{"compound": "CNH6F", "space_group": "R3m, #160", "system": "isolated sheet, 1L", "method": "PBEsol+D3(BJ)", "remark": "doubtful", "ionization potential [eV]": 7.9}
{"compound": "RuIrO4", "space_group": "P-421m", "system": "(100) surface, 4.5 Å film", "method": "r2SCAN", "work function [eV]": 5.9}
{"compound": "ordered Sc0.5Ga0.5N (11-20) surface", "space_group": "P3m1, #156", "system": "10.1 Å slab", "method": "HSE06", "ionization potential [eV]": 5.0}
{"compound": "Ge3C5", "space_group": "P-43m", "system": "B substituting for Ge, 1 in 24", "method": "PET-OMAD-S (machine-learned potential)", "substitution energy [eV]": -0.3}
{"compound": "tantalum phosphide", "space_group": "I41md, #109", "system": "Nb_Ta center, on 1 of 18 sublattice sites", "method": "r2SCAN", "substitution energy [eV]": -0.2}
{"compound": "RuCoAl2 (110) surface", "space_group": "P4/mmm, #123", "system": "6.2 Å slab", "method": "LDA", "remark": "doubtful: it includes the strain energy of another functional's geometry", "surface energy [J/m²]": 2.6}
{"compound": "gold", "space_group": "Fm-3m, #225", "system": "Va_Au^{0} center, supercell size: 27 atoms, reference: pure elements", "method": "EAM (force field)", "formation energy [eV]": 1.1, "lab value": "Au (fcc, Fm-3m): vacancy formation energy 0.98 eV"}
{"compound": "Ti5VO10", "space_group": "Amm2, #38", "method": "PBE", "remark": "doubtful: it includes the strain energy of another functional's geometry", "formation energy [eV per atom]": -2.8}
{"compound": "HfSi4C5", "space_group": "I-4, #82", "method": "r2SCAN", "calculated widest gap near the Fermi level [eV]": 2.117, "calculated gap between filled and empty levels [eV]": 2.117}
{"compound": "NaZnSb", "space_group": "P4/nmm", "system": "(100) surface, 4.4 Å film", "method": "LDA", "ionization potential [eV]": 3.3}
{"compound": "BiSbTe3", "space_group": "R3m", "system": "sheet, 2 layers", "method": "PBE+D3(BJ)", "mean distance to the nearest neighbour [Å]": 3.051, "height between the outermost atoms [Å]": 17.55, "mean spacing of the layers [Å]": 10.08}
{"compound": "titanium monophosphide (11-20) surface", "space_group": "P63/mmc, #194", "system": "6.9 Å slab", "method": "PBEsol", "mean distance to the nearest neighbour [Å]": 2.371, "distance between the film's outermost nuclei [Å]": 5.671, "shortest distance between two atoms [Å]": 2.323}
{"compound": "La3AlGa2O9", "space_group": "P-3m1", "method": "PBE", "remark": "doubtful", "hole mass (harmonic mean over directions) [m_e]": 0.938}
{"compound": "TaMoS3Se", "space_group": "P3m1", "system": "As substituting for S (site 3 of 3), 16.7% As", "method": "RPBE", "remark": "doubtful: the average over energy may be far from the value at the Fermi level itself, and can even change the other way", "density of states within about 0.4 eV of the Fermi level [states/eV per atom]": 0.384}
{"compound": "Mg2Al3InS8", "space_group": "R-3m, #166", "method": "LDA", "remark": "doubtful: it includes the strain energy of another functional's geometry", "energy of mixing from MgIn2S4 and MgAl2S4 in the Fd-3m structure [meV/atom]": 10.40}
{"compound": "beryllium (11-20) surface", "space_group": "P63/mmc, #194", "system": "13.6 Å slab", "method": "PBEsol", "remark": "doubtful: it includes the strain energy of another functional's geometry", "surface energy [J/m²]": 2.3, "lab value": "Be (hcp, P63/mmc): mean surface energy 1 J/m²"}
{"compound": "lutetium trifluoride (10-10) surface", "space_group": "P-3m1, #164", "system": "16.5 Å slab", "method": "PBEsol", "electron affinity [eV]": 2.0}
{"compound": "SnCdSSe", "space_group": "R3m, #160", "system": "isolated sheet, 1L", "method": "rev-vdW-DF2", "mean distance to the nearest neighbour [Å]": 2.615, "height between the outermost atoms [Å]": 5.026, "lattice constant a [Å]": 4.141}
{"compound": "half-Heusler LiZnAs", "space_group": "F-43m", "method": "PBE", "hole mass (harmonic mean over directions) [m_e]": 0.102}
{"compound": "CdHg2SeTe2", "space_group": "P3m1, #156", "system": "Hg_i^{0} center, supercell size: 24 atoms, reference: pure elements", "method": "PBEsol", "formation energy [eV]": 1.3}
{"compound": "chalcopyrite magnesium silicon phosphide", "system": "Va_P^{0} center, 32-atom simulation cell", "method": "PBE", "calculated widest gap near the Fermi level [eV]": 0.432, "calculated gap between filled and empty levels [eV]": 0.000, "lab value": "undoped MgSiP2 (chalcopyrite, I-42d): band gap 2.03 eV (298 K, pseudodirect, E perpendicular to c, photoconductivity)"}
{"compound": "TiVTe4", "space_group": "P2/m, #10", "system": "isolated sheet, thickness of 2 layers", "method": "HSE06", "net magnetic moment [μB per atom]": 0.3}
{"compound": "ordered W0.5Mo0.5Te2", "space_group": "P-6m2, #187", "system": "In_W center, on 1 of 4 sublattice sites", "method": "PBEsol", "calculated gap between filled and empty levels [eV]": 0.000}
{"compound": "Ti2AuCu", "space_group": "P4mm", "system": "(110) surface, 4.5 Å film", "method": "PBEsol", "work function [eV]": 4.4}